{"compound": "Ca₂PdIrIn", "space_group": "Pmmm", "system": "1:1 superlattice", "method": "r²SCAN", "mean distance from Pd to its 3 nearest neighbours [Å]": 2.707}